Q: What does r2SCAN+rVV10 with HSE06 band edges give for P4̄3n Ag₃PO₄(100) grown on P6₃/mmc SrCuAs(101̄0)?
A: The valence offset (film less substrate) is -1.12 eV and the conduction offset (film less substrate) is 0.127 eV.

Q: What does r2SCAN+rVV10 give for P6₃mc BeO(112̄0) on Fm3̄m CaS(100)?
A: The work of separation is 0.391 J/m², the shortest distance across is 2.36 Å and the interface dipole is 0.141 eV.